VCrIrAl [F-43m, cubic] by r²SCAN → net moment 0.2 μB per atom
Cs2CoI5 [I4mm, tetragonal] by r2SCAN+U+rVV10 → energy above hull 97 meV/atom, density 4.44 g/cm³, formation energy with spin-orbit coupling -0.940 eV/atom
La2Co2Ge2N [C2/m, monoclinic] by r²SCAN → site moments (Co) 1.09 μB, site moments (N) 0.16 μB
V4Mo3Cr [P4/mmm, tetragonal] by r²SCAN → elastic constant (C11) 357 GPa, elastic constant (C12) 115 GPa, elastic constant (C13) 116 GPa, elastic constant (C33) 339 GPa, elastic constant (C44) 38.9 GPa, elastic constant (C66) 47.0 GPa
Ag2TiTeO6 [R3, rhombohedral] by r²SCAN → mean electron mass 0.50 electron masses
HfTi2Ni3PdAs4 [Pm] by r²SCAN (remark: metallic, and in good metals electrons carry most of the heat) → bulk over shear modulus 2.11, longitudinal sound speed 5.34 km/s, transverse sound speed 2.88 km/s, mean sound speed 3.21 km/s, Debye temperature 384 K, minimum lattice thermal conductivity 1.0 W/(m K)
ZnAs4 [P21/c] by r²SCAN → states at the Fermi level 0.028 per eV per atom
YAg6Al6 [Immm] by r²SCAN → elastic constant (C11) 144 GPa, elastic constant (C12) 67.9 GPa, elastic constant (C13) 69.7 GPa, elastic constant (C22) 201 GPa, elastic constant (C23) 51.9 GPa, elastic constant (C33) 173 GPa
CsCo2PuCl8 [R32, rhombohedral] by HSE06 → theoretical band gap 3.3 eV
Hf2ZnGa [Amm2] by r²SCAN → absorption of a small sphere in water (400 to 700 nm) 19 μm²/μm³, absorption of a small sphere in water (700 to 1350 nm) 7.6 μm²/μm³
CaCo3V4O12 [P1, triclinic] by r2SCAN+U → theoretical least direct gap slope with log volume 1.45 eV, log moment slope with log volume 0.29, hydrostatic bulk modulus 211 GPa
Co3Pt [Pmmn, orthorhombic] by r²SCAN → sizes of spin moments (with spin-orbit coupling, Co) 2.03 μB, sizes of spin moments (with spin-orbit coupling, Pt) 0.38 μB, net spin moment (with spin-orbit coupling) 6.02 μB per formula unit
CaMg2Rh [Cmcm, orthorhombic] by r²SCAN → energy of formation -0.4 eV per atom
Tl2Pt5S6 [P2_1/c, monoclinic] by r²SCAN → bulk modulus 72 GPa
CaAg2Zn3 [P6/mmm, hexagonal] by r²SCAN → mean Bader charge (Ca) 1.41 e, mean Bader charge (Ag) -0.58 e, mean Bader charge (Zn) -0.09 e
YTi2TaO8 [C2/m, monoclinic] by r²SCAN → energy of formation -3.3 eV per atom
PmAlH6 [R-3m, rhombohedral] by r²SCAN (remark: 4f levels left out) → energy above hull 0.0 meV/atom, density 4.09 g/cm³
Ru2ZnGa2 [P4/mbm] by r²SCAN → absorption of a small sphere in water (400 to 700 nm) 15 μm²/μm³, absorption of a small sphere in water (700 to 1350 nm) 3.5 μm²/μm³
Na3Mn2TaS6 [C2/m, monoclinic] by HSE06 → theoretical band gap 1.6 eV
CaAg8Al4 [I4/mmm, tetragonal] by r²SCAN → energy of formation -0.2 eV per atom
SrMgTiPt2 [I-4m2] by r²SCAN → wavelength (dip in reflectance) 400 nm, reflectance (dip in reflectance) 35 %
Zr4Ag [C2/m, monoclinic] by r²SCAN → shear modulus 35.1 GPa, Young's modulus 94.1 GPa, Poisson ratio 0.34, density 7.14 g/cm³, hydrostatic bulk modulus 98.4 GPa, universal anisotropy index 1.5
Ca2Ni2GeSi [P4mm] by r²SCAN → energy of formation -0.6 eV per atom
Bi3Mn4O12(NO3) [P312, trigonal] by r2SCAN+U+rVV10 → distance to the next valence band of its spin 0.45 eV
MgCr2Sb2(PO4)4 [P-1] by r2SCAN+U → sizes of spin moments (with spin-orbit coupling, Cr) 3.08 μB, net spin moment (with spin-orbit coupling) 8.00 μB per formula unit
Sr7Ca2 [P-62m] by r²SCAN → net moment 0.0 μB per atom
Tl2Sn2S3 [C2/c, monoclinic] by r2SCAN+SOC → valence spin splitting 0.00 meV, valence spin splitting coefficient α 0.00 eV Å, conduction spin splitting 0.00 meV, conduction spin splitting coefficient α 0.00 eV Å
Rb2AgCuBr5 [Cmc2_1, orthorhombic] by r2SCAN+U+rVV10 → net moment 0.0 μB per atom
Hf4BiSbAs2 [P-6m2, hexagonal] by r²SCAN → electrons per atom (filled shells, As 4p) 3.7, band centre from the Fermi level (filled shells, As 4p) -4.50 eV
AcReH9 [P6_3/mmc, hexagonal] by r²SCAN → states at Fermi level with spin-orbit coupling 0.14 per eV per atom
La2Mn2Ge2N [C2/m, monoclinic] by r²SCAN → largest spin moment within a sphere 3.10 μB
Sr2GaGe [P21/m] by r²SCAN → mean interband ε2 from 800 to 2500 nm 8.5